Simulation summary

| Compound | Symmetry | System | Functional | Result |
|---|---|---|---|---|
| stibioclaudetite (SbAsO3) | - | - | HSE06 | calculated Eg (direct) 4.59 eV |
| Ni2Co2CeSi | Amm2 | - | r2SCAN | formation enthalpy -0.3 eV per atom |
| CuTm5Si2 | Cmcm | - | r2SCAN | formation enthalpy -0.6 eV per atom |
| EuMgS2O8 | P-3 | - | r2SCAN+U, with Eu²⁺ and U = 5 eV | r2SCAN+U energy of the lowest unoccupied 4f state 13.3 eV; highest filled 4f level in r2SCAN+U 2.3 eV |
| Ca(HSO4)2·H2O | C2/c | - | r2SCAN+rVV10 | formation enthalpy -1.6 eV per atom |
| RbCu2Br3 | Cmcm | compare: mixture | PBEsol against the same mixture | PBEsol energy relative to the mixture of competing phases 4 meV per atom |
| AlKSi | P-3m1 | - | r2SCAN | atomic volume 32 A^3/atom |
| (SBr2Cl)(SO3Cl) | P-1 | - | r2SCAN+D4 | atomic volume 24 A^3/atom |